Computed values

Calculations on a Zn atom (bonded to 4 O; 2.78 Å from the defect) at interstitial H (charge -1; as H on metal; nearest metals Zn at 1.8 Å, Zn at 1.8 Å, Zn at 2.6 Å, Zn at 2.8 Å and Zn at 2.8 Å) in amorphous Ga-Zn-O with Ga:Zn = 1:5 with r²SCAN (remark: such values missed their lab check; a learned potential made the glass; usually not the lowest form at this charge) yield a quadrupole coupling C_Q of ⁶⁷Zn of -15.0 MHz and a field-gradient asymmetry η of 0.69.

With r²SCAN, we obtain for Cl replacing O neighboring Ca replacing Zr in monoclinic ZrO$_2$ (q = -1, 3-fold coordinated O site, host O–Zr bond lengths 2.05–2.16 Å) a Bader charge of O (one atom 2.2 Å from the defect's centre, the lower in value of 2 sorts there) of -1.35 e, a Bader charge of O (one atom 2.2 Å from the defect's centre, the higher in value of 2 sorts there) of -1.29 e, a Bader charge of O (one atom 2.3 Å from the defect's centre) of -1.34 e, a Bader charge of O (one atom 2.6 Å from the defect's centre) of -1.29 e, a Bader charge of Zr (one atom 2.8 Å from the defect's centre) of 2.58 e and a Bader charge of Zr (one atom 2.9 Å from the defect's centre) of 2.59 e.

With optB88-vdW//rev-vdW-DF2, we obtain for the reaction Al(iPr-amd)(CH3)2* → Al(CH3)2* + iPr-amd* on Al/Cu-terminated θ-CuAl2(101) (iPr-amd: N,N'-diisopropylacetamidinate) (remark: the same calculation in rev-vdW-DF2 missed its lab check) an activation barrier from the adsorbed reactant of 0.19 eV and an energy of the transition state relative to the gas-phase reactant of -0.95 eV.

Calculations on Cu_Al at the CSL interface between Al$_3$Sc(111) and wurtzite AlN(000-1) with N termination of the AlN (solute coverage 1 atom per 1.16 nm², 4:13 coincidence cell, 13.9° rotation, AlN strained 3.2% and 3.2%) with r²SCAN (remark: not checked against measurements; an idealized interface, with no sites tried inside the AlN) yield a segregation energy from a substitutional site in bulk Al3Sc (negative if bound) (most stable site) of -0.17 eV.

Calculations on the reaction H(g) + F* → HF(g) (abstraction by a radical) at a surface Ge atom on F-passivated Ge(111) (periodic surface cell, 1.25 nm²) with r2SCAN+rVV10 yield a H-F distance at the transition state (a bond that the reaction forms) of 1.44 Å, a Ge-F distance at the transition state (a bond that the reaction breaks) of 1.84 Å and a lower bound on the transition state's imaginary frequency of 1042 cm-1.

With HSE06, we obtain for an interstitial H atom neighboring Zn replacing Al in wurtzite AlN (net spin moment: 0 μB for charge 0, 1 μB for charge -1, metastable defect configuration for charge 0) (remark: one charge is never the lowest (negative U); such energies were too low in their lab check) a vertical photoionization energy (electron release from charge -1) of 4.57 eV and a vertical emission energy if radiative (hole capture at charge -1) of 1.02 eV.

Calculations on GaN in the flat-layer P6_3/mmc-type hexagonal structure (planarity imposed), with Be on 25% and Sn on 25% of cation sites (zero stress, one Ga$_{24}$Be$_{12}$Sn$_{12}$N$_{48}$ special quasirandom structure (SQS)) with r2SCAN+rVV10 yield an effective coordination number of N of 3.0 and a mean bond length of N of 1.877 Å.

Calculations on I bound to the Al vacancy in AlTiN$_2$ (#141) (I next to 6 N and 1 Ti, one Ti atom moved from its own site to a site of Al, including the vacancy's formation, I taken from I2 gas, removed Al referred to the pure element) with PBEsol on rescaled r2SCAN geometries (remark: not checked against measurements) yield a solution energy (without zero-point energy) of 10.42 eV and a solution energy (with zero-point energy from r2SCAN) of 10.45 eV.

With harmonic transition-state theory on r2SCAN+rVV10//rev-vdW-DF2, we obtain for the reaction N2H4* → 2 NH2* on Ru(10-15) precovered with 2.2 tmm per nm² (1.35 nm² cell, tmm: trimethylenemethane) (remark: the same calculation in rev-vdW-DF2 missed its lab check on clean surfaces' barriers; the layer has a lower arrangement that the search missed; counts from the reactant's rearranged layer; the search may have missed a lower arrangement of the layer; any barrier to entering the layer is left out) a log10 of the reaction probability per collision from the gas (300 °C, if the layer doesn't block it) of 0.0.

With r2SCAN on HSE06 geometries, we obtain for W on Hf's site next to a vacancy of O in monoclinic HfO2 (P21/c) (charge -1, spin 3/2, on the O site with 3 Hf at a mean 2.08 Å, about C1 symmetry, nucleus: O with 3 Hf at 2.08 to 2.14 Å, 2.82 Å from the atom with the most spin) a quadrupole coupling eQVzz/h of ¹⁷O of 1.58 MHz and a net spin on the atom (in its Voronoi cell) of 0.028 electrons.

With PBE0-D4//rev-vdW-DF2, we obtain for solid Ga2(C2H6NO)2(Et)4 (C2H6NO has SMILES NCC[O-]) (hypothetical P21/c molecular crystal with 2 formula units in the primitive cell, packing taken from the Al analog) (remark: the same calculation in rev-vdW-DF2 missed its lab check on differences between like compounds; melting and decomposition are ignored; this method overstates metal-organics' vapor pressures, on average over tenfold; the molecule's bonding changes as it leaves the crystal) a log10 of the vapor pressure in Pa (25 °C) of -1.4, a log10 of the vapor pressure in Pa (50 °C) of 0.1, a log10 of the vapor pressure in Pa (100 °C) of 2.5, a log10 of the vapor pressure in Pa (150 °C) of 4.4 and a sublimation temperature at a vapor pressure of 1 Torr of 364 K.

Calculations on Re replacing Ga in β-Ga$_2$O$_3$ (charge +1, spin 3/2, on the Ga site with 6 O at a mean 2.00 Å, about Cs symmetry, nucleus: Ga with 6 O at 1.91 to 2.13 Å, 3.11 Å from the atom with the most spin, mean of 2 alike) with DD-PBE0 on HSE06 geometries yield a quadrupole coupling eQVzz/h of ⁶⁹Ga of 10.7 MHz and a net spin on the atom (in its Voronoi cell) of 0.010 electrons.

With a mean-field microkinetic model on rev-vdW-DF2 (worse than guessing on published processes), we obtain for thermal ALD of Rh on Rh(100) from Rh(acac)(cod), then O3 (doses: 10 Pa for 2 s then 100 Pa for 10 s, with 5 s purges, acac: acetylacetonate, cod: 1,5-cyclooctadiene) (remark: this model missed its lab check; the model has no sink for the precursor's carbon, so any that stays limits growth; saturation is unsure, as dense layers rebuild the surface; the precursor may go on decomposing, so the real window may end far lower; the film may be impure) a lowest temperature of the ALD window (scanned from 50 to 400 °C) of 150 °C.

Calculations on an interstitial H atom neighboring Ti replacing Mo in molybdenite (MoS$_2$) (#194) (2H, expt. lattice constants, q = -1, Cs defect symmetry) with RPBE (remark: the structure may be metastable in r2SCAN) yield a bond length H-S (at the defect) of 1.363 Å.

With r²SCAN, we obtain for Sn replacing Si neighboring P replacing Si in alpha-quartz SiO$_2$ (N↑ − N↓ equivalent to 0 μB at q = +1 and 1 μB at q = 0) (remark: one vibration describes it poorly; such barriers missed their lab check, and real ones can be far lower) a classical capture barrier from the configuration-coordinate curves (hole capture at charge 0) of 0.84 eV and a Marcus capture barrier (hole capture at charge 0) of 0.59 eV.

With G0W0@ωB97X-D3(BJ)//ωB97X-D3(BJ), we obtain for gaseous Rh(thd)(CO)2 (name: dicarbonyl(2,2,6,6-tetramethyl-3,5-heptanedionato)rhodium) (remark: not checked against measurements) a binding energy of occupied level 19 (counted from the highest, with levels of like energy grouped) of 15.0 eV, a binding energy of occupied level 20 (counted from the highest, with levels of like energy grouped) of 15.2 eV, a binding energy of occupied level 21 (counted from the highest, with levels of like energy grouped) of 15.4 eV, a binding energy of occupied level 22 (counted from the highest, with levels of like energy grouped) of 15.6 eV, a binding energy of occupied level 23 (counted from the highest, with levels of like energy grouped) of 15.8 eV and a binding energy of occupied level 24 (counted from the highest, with levels of like energy grouped) of 15.9 eV.

With rev-vdW-DF2, we obtain for a single Au atom adsorbed on free-standing monolayer 2H-WSe$_2$ under −2% biaxial strain (remark: its spin or shape changed in this method; such values missed their lab check) a transition level above valence band (+1/0) of -0.16 eV, a transition level below conduction band (+1/0) of 1.70 eV, a transition level relative to the vacuum level (+1/0) of -5.39 eV, a transition level above valence band (0/-1) of 1.07 eV, a transition level below conduction band (0/-1) of 0.48 eV and a transition level relative to the vacuum level (0/-1) of -4.17 eV.

Calculations on GaAlAs$_2$ (space group P-4m2) with 12.5% of the Ga atoms replaced by Zn (1.4×10²¹ cm⁻³) (ordered alloy, neutral dopants in a periodic supercell, undoped r2SCAN lattice parameters, without SOC) with LAK on r2SCAN geometries (remark: not checked against measurements) yield a Fermi level below the valence band edge (undoped host with as many holes in jellium) of 0.284 eV.

Calculations on a Ga atom (bonded to 4 O; 3.86 Å from the defect) at interstitial H (charge -1; as a hydroxyl; nearest metals Ga at 2.3 Å, Zn at 2.4 Å, In at 2.9 Å, Zn at 3.1 Å and In at 3.3 Å) in amorphous In-Ga-Zn oxide (In:Ga:Zn = 2:1:2) with HSE06 on r2SCAN geometries (remark: such values missed their lab check; a learned potential made the glass; the structure isn't a minimum in HSE06; metals trap two of the electrons, and in HSE06 such forms are almost never as stable as charge +1; includes a lasting rearrangement of the glass) yield a quadrupole coupling C_Q of ⁷¹Ga of -22.1 MHz.

With rev-vdW-DF2, we obtain for Al(CH$_3$)$_2$Cl$_2$* + NiCl* → Al(CH$_3$)Cl$_2$* + Ni(CH$_3$)Cl* on NiAl(100) (Al termination) (remark: this method puts whole depositions too far uphill) a reaction energy (each species adsorbed separately) of -0.87 eV.

With DD-PBE0 on HSE06 geometries, we obtain for an interstitial H atom neighboring Mg replacing Al in θ-Al$_2$O$_3$ (#12) (charge +1, spin 1/2, on the Al site with 6 O at a mean 1.93 Å, about C1 symmetry, nucleus: O with 2 Al at 1.73 Å and 1 Mg at 1.94 Å, 2.82 Å from the atom with the most spin) (remark: HSE06, which gave the structure, may spread the hole too far) an isotropic ¹⁷O hyperfine coupling a of -5.03 MHz, an axial ¹⁷O hyperfine coupling b (A∥ = a + 2b) of -4.18 MHz, a quadrupole coupling eQVzz/h of ¹⁷O of 3.33 MHz and a net spin on the atom (in its Voronoi cell) of 0.021 electrons.

With HSE06, we obtain for a substitutional Sn atom neighboring a substitutional Pt atom in diamond cubic Si (#227) (charge -1, spin 1/2, about C1 symmetry, nucleus: Si with 1 Pt at 2.31 Å and 3 Si at 2.32 to 2.38 Å, 2.31 Å from the atom with the most spin) (remark: sensitive to the k-mesh; rough, as it's sensitive to the k-mesh; the isotropic part lacks core polarization) a principal ²⁹Si hyperfine value (smallest in size) of -64.8 MHz, a principal ²⁹Si hyperfine value (middle in size) of -66.9 MHz and a principal ²⁹Si hyperfine value (largest in size) of -110 MHz.

With ωB97M-V with measured sublimation enthalpies, we obtain for the WBr5 + Zn(C2H5)2 reaction WBr5(g) + 5 Zn(C2H5)2(g) → W(s) + 5 Zn(C2H5)Br(g) + 5 C2H4(g) + 5/2 H2(g) (remark: this method missed its lab check) a reaction enthalpy at 298 K of -2.15 eV.

With r2SCAN+rVV10, we obtain for a C atom (bonded to 3 H and N; one of 4 alike) of intact adsorbed W(NtBu)2(NMe2)2 on clean (111) surface of iridium (θ = 0.63 nm⁻²) a shortest bond length C-H of 1.08 Å, a longest bond length C-H of 1.10 Å, a bond length C-N of 1.47 Å and a height above the adsorbate-free surface's top heavy atom of 3.0 Å.